First-principles data

Calculations on Y substituting for Lu (Y_Lu) in LuPdSn in P31m, #157 (1/9 substitution) with HISS yield a near-Fermi-level density of states (DOS, window half-width ≈ 0.4 eV) of 0.317 states/eV per atom.

With PBEsol, we obtain for P substituting for As (site 1 of 3) in Sr2AuCu3As4 in P-4m2 (1 in 16) a near-Fermi-level density of states (DOS, window half-width ≈ 0.4 eV) of 0.335 states/eV per atom.